Simulation summary

## Cu2Al3 (P-3m1), Al-site Cd (11-fold site), substituted fraction x = 1/18
r2SCAN meta-GGA results
DOS within ~0.4 eV of EF: 0.238 states/eV per atom

## Ca2Cu4SiGe (P-3m1), Cu-site Li (next to 3 Cu and 3 Si), substituted fraction x = 1/16
r2SCAN meta-GGA results
DOS within ~0.4 eV of EF: 0.347 states/eV per atom

## PdAuIn2 (P-3m1), (10-10) face, 10.9-Å-thick slab
BLYP results
DOS within ~0.2 eV of EF: 0.496 states/eV per atom

## Pb4SeTe3 (Cmmm)
B1WC results
calculated band gap: 1.05 eV

## PdSe6Br2 (P-1), Br-site S, substituted fraction x = 1/6
r2SCAN+D3(BJ)-ATM results
remark: doubtful: it includes the strain energy of another functional's geometry
energy of substitution: 1.11 eV

## Cs2SnCl2At2 (I4/mmm), (100) face, 8.3-Å-thick slab
r2SCAN meta-GGA results
E_vac − E_VBM: 4.83 eV

## Ti2Cu3Al3 (Pmmm), neutral vacancy on the Al sublattice (site 2 of 3), supercell size: 32 atoms
r2SCAN+D3(BJ)-ATM results
DOS within ~0.4 eV of EF: 0.692 states/eV per atom

## MoSi2-type Ti2Pd (I4/mmm), Ti-site Hf, substituted fraction x = 1/18
SOGGA results
remark: doubtful: it includes the strain energy of another functional's geometry
energy of substitution: 0.07 eV

## NiAs-type MgSe, neutral vacancy on the Se sublattice, 36-atom simulation cell, Se-rich chemical potentials
DFT-LDA results
remark: doubtful: it includes the strain energy of another functional's geometry
formation energy E_f: 4.27 eV

## Hf3Zr3RhSb2 (P31m), Hf-site Sc, substituted fraction x = 1/9
r2SCAN meta-GGA results
lattice constant a: 7.814 Å
unit-cell parameter c: 3.643 Å
mean dopant–neighbour distance over the 2 closest atoms: 2.664 Å
ΔV_atom/V_atom: 0.124 %

## Tl3SeF (P21/m)
BEEF-vdW results
hole eff. mass (directional harmonic avg.): 0.571 m₀

## SrPd4Ag (F-43m)
HSE06 hybrid DFT results
E_f: -0.42 eV atom⁻¹

## IrCuZnGa, (100)-cut slab, around 10 angstroms thick, outermost copper swapped out for lithium
DFT (PBEsol) results
remark: doubtful
DOS within ~0.2 eV of EF: 0.372 states/eV per atom

## Hf3N (R-3c), Hf-site Zr, substituted fraction x = 1/24
DFT-LDA results
DOS within ~0.4 eV of EF: 0.681 states/eV per atom

## Zr2AlSi2 (C2/c)
r2SCAN meta-GGA results
DOS within ~0.2 eV of EF: 0.426 states/eV per atom

## α-MoB2 (P6/mmm), C substituting for B, 1 in 16
TPSS results
remark: doubtful: it includes the strain energy of another functional's geometry
energy of substitution: 1.98 eV

## Sn7Si9 (Cm), neutral vacancy on the Sn sublattice (site 5 of 7), 48-atom simulation cell, Si-rich chemical potentials
r2SCAN meta-GGA results
remark: doubtful: a label or description may not fit the structure that was computed
formation energy E_f: 0.98 eV

## YTa7Se4 (Imm2), distant pair
vdW-DF2 results
remark: doubtful: it includes the strain energy of another functional's geometry
energy of the pair relative to the two isolated defects: -2.729 eV

## Al5Si (P31m), Si-site Ge, substituted fraction x = 1/12
BEEF-vdW results
DOS within ~0.4 eV of EF: 0.431 states/eV per atom

## TaNbO5 (P2/m), S substituting for O (site 4 of 6), 1 in 20
r2SCAN meta-GGA results
lattice constant a: 6.328 Å
b-axis lattice constant: 3.790 Å
unit-cell parameter c: 7.438 Å
mean dopant–neighbour distance over the 3 closest atoms: 2.451 Å
ΔV_atom/V_atom: 3.370 %

## Sn2Te3 (R-3m), ultrathin sheet, 1 layer thick
r2SCAN+rVV10 results
remark: doubtful
energy of cleavage: 0.33 J/m2

## SrSb2 (P21/m), (110) face, 12.7-Å-thick slab
HSE06 hybrid DFT results
calculated band gap: 0.00 eV

## Zr4Al (I4/m), (110) face, 9.9-Å-thick slab
r2SCAN meta-GGA results
DOS within ~0.2 eV of EF: 1.264 states/eV per atom

## Ba3MgGe2 (Ibam), (010) face, 23.0-Å-thick slab
DFT-LDA results
electron affinity χ: 2.21 eV